Simulation summary

hexagonal gallium monophosphide (+1.5% biaxial strain in the (10-10) plane, other dimensions held) was studied in PBEsol (remark: doubtful), where its average electronic part of the relative permittivity equals 10.60 and its orientationally averaged refractive index in the long-wavelength limit equals 3.256. In experiments on unstrained GaP (F-43m), the electronic permittivity is 9.08. In experiments on unstrained GaP (sphalerite, F-43m), the refractive index is 3.37.

Within PBEsol, NbBiO5 (space group P4/n) (remark: doubtful) is found to have an average electronic part of the relative permittivity of 7.604 and an orientationally averaged refractive index in the long-wavelength limit of 2.757.

MgTiRhTl (space group #216) was studied in LDA (remark: doubtful), where its average electronic part of the relative permittivity equals 26.39 and its orientationally averaged refractive index in the long-wavelength limit equals 5.137.

Within PBEsol, NaSnAs (space group #160) (remark: doubtful) is found to have an average electronic part of the relative permittivity of 12.63 and an orientationally averaged refractive index in the long-wavelength limit of 3.554.

Within PBEsol, Ag4Zn2Si2Se3S5 (space group #1) (+4.5% uniaxial strain along [100]) (remark: doubtful) is found to have an average electronic part of the relative permittivity of 7.432 and an orientationally averaged refractive index in the long-wavelength limit of 2.726.

Within PBEsol, Zn4S2SeTe (space group #6) (-0.8% uniaxial strain along [100]) (remark: doubtful) is found to have an average electronic part of the relative permittivity of 7.132 and an orientationally averaged refractive index in the long-wavelength limit of 2.671.

Within PBEsol, CaAg2Te2 (space group #164) (remark: doubtful) is found to have an average electronic part of the relative permittivity of 9.963 and an orientationally averaged refractive index in the long-wavelength limit of 3.156.

BaZnOTe (space group #186) was studied in PBEsol+U, where its average electronic part of the relative permittivity equals 6.052, its orientationally averaged refractive index in the long-wavelength limit equals 2.460 and its optical birefringence (extraordinary minus ordinary) equals -0.354.

Cs4AgI3 (space group #65) (at 8 GPa) was studied in r2SCAN (remark: doubtful: two programs disagree under PBEsol), where its average electronic part of the relative permittivity equals 4.765 and its orientationally averaged refractive index in the long-wavelength limit equals 2.183.

Within SG4, Cs2KNaOAt2 (space group #71) (remark: doubtful) is found to have an average electronic part of the relative permittivity of 3.537 and an orientationally averaged refractive index in the long-wavelength limit of 1.881.

Within LDA, Sr2ScTaO6 (space group #148) is found to have an average electronic part of the relative permittivity of 4.762, an orientationally averaged refractive index in the long-wavelength limit of 2.182 and an optical birefringence (extraordinary minus ordinary) of -0.019.

AgCuAl2Se4 (space group #121) was studied in PBEsol (remark: doubtful), where its average electronic part of the relative permittivity equals 8.267, its directionally averaged lattice thermal conductivity κ_L at 300 K equals 2.546 W m⁻¹ K⁻¹, its lattice thermal conductivity perpendicular to the c axis at 300 K equals 2.868 W m⁻¹ K⁻¹, its κ_L along the c axis at 300 K equals 1.902 W m⁻¹ K⁻¹, its orientation-averaged phonon thermal conductivity at 300 K for isotopically pure material equals 2.571 W m⁻¹ K⁻¹ and its orientationally averaged refractive index in the long-wavelength limit equals 2.875.

Pb6SiO8 (space group #216) was studied in PBEsol, where its average electronic part of the relative permittivity equals 5.306, its strong-absorption onset (α = 10 μm⁻¹) equals 2.975 eV, its reflectance (589 nm) equals 20.46 %, its n at 589 nm equals 2.652, its extinction coefficient κ (λ = 589 nm) equals 0.000 and its n at 193 nm equals 1.545.

Cd4TaNbN6 (space group #5) was studied in r2SCAN (remark: doubtful), where its average electronic part of the relative permittivity equals 7.594 and its orientationally averaged refractive index in the long-wavelength limit equals 2.756.

Within PBEsol, Li2AuCl (space group #225) (remark: doubtful) is found to have an average electronic part of the relative permittivity of 9.415 and an orientationally averaged refractive index in the long-wavelength limit of 3.068.

Within r2SCAN+D4, coesite (SiO2) (space group C2/c) (+0.5% biaxial strain in the (010) plane) is found to have an average electronic part of the relative permittivity of 2.533 and an orientationally averaged refractive index in the long-wavelength limit of 1.591. Experiment gives unstrained SiO2 (amorphous) an electronic permittivity of 2.25. Experiment gives unstrained SiO2 (coesite, monoclinic, C2/c) a refractive index of 1.599 (at 589 nm).